Computed values

Compound & Symmetry & System & Method & Remark & ⁴⁵Sc quadrupolar coupling constant CQ [MHz] \\
\hline
4H-SiC & P63mc & Cl on C's site next to Sc on Si's site, 4H polytype, charge -1, spin 1/2, on the hexagonal site of C and the quasi-cubic site of Si, about C1 symmetry, nucleus: Sc with 3 C at 2.06 to 2.14 Å and 1 Cl at 2.33 Å, part of the defect, 3.7 Å from the atom with the most spin & r²SCAN on HSE06 geometries & not checked against measurements & -28.5 \\
monoclinic ZrO2 & #14 & substitutional scandium impurity at the zirconium site neighboring a substitutional yttrium impurity at the zirconium site, charge -1, spin 1/2, about C1 symmetry, nucleus: Sc with 7 O at 2.08 to 2.28 Å, part of the defect, 2.15 Å from the atom with the most spin & r²SCAN on HSE06 geometries & not checked against measurements; this charge is never the stable one & 6.58 \\